DFT results

crystal; space group; case; method; result
Zn3S2Te; P3m1, #156; (11-20) slab, 5.9 Å slab; HSE06 hybrid DFT; "mean distance to the nearest neighbour 2.346 Å; distance between the film's outermost nuclei 4.801 Å; shortest distance between two atoms 2.267 Å"
IrTi2Ge2; P4/mnc, #128; (100) slab, 9.6 Å slab; r2SCAN meta-GGA; "mean distance to the nearest neighbour 2.538 Å; distance between the film's outermost nuclei 8.614 Å; shortest distance between two atoms 2.454 Å"
Cd2SeTe; I-42d, #122; (110) slab, 4.4 Å slab; HSE06 hybrid DFT; "mean distance to the nearest neighbour 2.633 Å; distance between the film's outermost nuclei 2.975 Å; shortest distance between two atoms 2.583 Å"
ZnSbI; Cmcm; sheet, 1 layer; HSE06+D3; "mean distance to the nearest neighbour 2.649 Å; height between the outermost atoms 7.801 Å; lattice constant a 4.150 Å; lattice constant b 4.614 Å"